Calculated properties

compound & space group & method & excess energy of the non-polar reference phase over the polar crystal [meV per atom] \\
\hline
Sb₂Se₃ & Fdd2, no. 43 & r2SCAN+rVV10 & 92.9 \\
Cs₂Se₃ & Cmc2₁, no. 36 & r2SCAN+rVV10 & 123 \\
wurtzite SiC & - & r²SCAN & 485 \\
Ag2SnSe3 & Cmc21 & r2SCAN+rVV10 & 90.3 \\
ordered Cd₀.₂Zn₀.₈Se & P3m1, no. 156 & r²SCAN & 174 \\